Simulation summary

beta-SnS by DFT-PBE (remark: doubtful: it includes the strain energy of another functional's geometry) → formation enthalpy -0.44 eV per atom; vs expt.: SnS (Pnma): formation enthalpy = -25 kcal/mol (298 K)